First-principles data

Ti3SiC2 (No. 194), Be diffusion via vacancies, substitutional on the Si site, paired with V_Si; optB86b-vdW on r2SCAN geometries (remark: the same calculation in r2SCAN missed its lab check); extrinsic diffusion activation energy (fixed vacancy concentration) 0.84 eV
MoC (P-6m2), V migration by the vacancy mechanism, on Mo's site, paired with a vacancy of Mo; RPBE on r2SCAN geometries (remark: the same calculation in r2SCAN missed its lab check); extrinsic diffusion activation energy (fixed vacancy concentration) 2.69 eV
ZrB2 (No. 191), Mg diffusion via vacancies, substitutional on the Zr site, paired with V_Zr; PBEsol on r2SCAN geometries (remark: the same calculation in r2SCAN missed its lab check; may not be converged with the cell's size); extrinsic diffusion activation energy (fixed vacancy concentration) 5.67 eV
RuSi (No. 221), Re diffusion via vacancies, substitutional on the Ru site, paired with V_Ru; RPBE on r2SCAN geometries (remark: the same calculation in r2SCAN missed its lab check); extrinsic diffusion activation energy (fixed vacancy concentration) 4.13 eV